According to RPBE ΔSCF on r2SCAN+rVV10 geometries, a Si atom (in SiH; bonded to H, and to 3 Ru of the surface) of reacted SiH4 (split into SiH2 (on Ru) and 2 × H (on Ru)) on Ru(0001), with a quarter layer of O in hcp hollows (2×2) (coverage 0.99 per nm²) (remark: not checked against measurements; other products may be lower) has a Si 2p3/2 binding energy shift relative to Si bonded to 4 H in gas-phase SiH<sub>4</sub>, with the work function of the adsorbate-free surface added of -2.56 eV.

According to ωB97M-V//ωB97X-D3(BJ), gaseous ZrF4(OMe2) (name: (dimethyl ether)tetrafluorozirconium) (remark: not checked against measurements; the ion is at best metastable; a dipole-bound anion wouldn't show in this basis) has an electron affinity (adiabatic) of -0.08 eV.

According to optB88-vdW//rev-vdW-DF2, the reaction MoH2(Cp)* → MoH2* + (Cp)* on Mo(321) (remark: this method puts whole depositions too far uphill) has a ΔE of reaction with adsorbates at infinite separation of -0.35 eV.

According to harmonic transition-state theory on rev-vdW-DF2, the reaction Ir(cyclo[CCHCHCHCH])* → Ir* + cyclo[CCHCHCHCH]* on Ir(211) (remark: this method missed its lab check on barriers) has a decadic logarithm of the forward rate coefficient in s⁻¹ at 200 °C of -1.5, a decadic logarithm of the forward rate coefficient in s⁻¹ at 300 °C of 1.1, a decadic logarithm of the forward rate coefficient in s⁻¹ at 400 °C of 2.9 and a log10 of the reverse rate coefficient in s⁻¹ per surface site at 300 °C, for unit coverages of the reacting species of 3.2.

At the r2SCAN+rVV10 level, a reconstructed, initially clean β-Ga<sub>2</sub>O<sub>3</sub>(010) slab with 2 F substituted for each of 5.1 O atoms per nm² (1.37 nm² cell) (remark: a rebuilt layer, which a real surface needn't reach; from a provisional projection) shows a mean F-Ga ICOHP for added F bonded to 2 Ga of -4.70 eV and an avg. F-Ga bond order from ICOBI, added F on 2 Ga of 0.40.

According to r2SCAN+rVV10 on rescaled PBEsol geometries, the step along [001] on the (110) surface of RuAl in Pm-3m (unreconstructed, one layer high, from the vicinal (210) surface with terraces 6.3 Å wide, second lowest-energy edge termination in PBEsol at midway chemical potentials, whose least coordinated atom is Ru with 8 neighbours, with 0.5 fewer Al atoms per period than the crystal and its terraces would have) (remark: run without spin, though a magnetic state lies lower; such dipoles came out smaller than the few measured ones) has a step-edge dipole p<sub>step</sub> per unit cell along the step (positive if the work function drops) of 0.162 D.

At the HISS level, the point defect V<sub>In</sub> in CuAu-type GaInAs<sub>2</sub> (net spin 2 μB at charge -1 and 1 μB at charge -2) (remark: such values missed their lab check) shows a relaxation energy in charge state -1, from the equilibrium geometry of charge state -2 of 0.20 eV, a S (q = -1, from the q = -2 geometry) of 18, a ħω_eff, charge state q = -1, along the -1/-2 configuration coordinate of 11 meV, a relaxation energy in charge state -2, from the equilibrium geometry of charge state -1 of 0.34 eV, a S (q = -2, from the q = -1 geometry) of 27 and a ħω_eff, charge state q = -2, along the -1/-2 configuration coordinate of 12 meV.

According to LAK, KZrS2 in R-3m (r2SCAN structure) (remark: the lattice has imaginary phonons at 295 K in one or more functionals) has a ρλ along the a axis at constant λ of 13.8 ×10⁻¹⁶ Ω m², a resistivity–mean free path product for transport along c, constant-λ approximation of 210 ×10⁻¹⁶ Ω m² and a ρλ (constant λ, from direction-averaged σ) of 20.0 ×10⁻¹⁶ Ω m².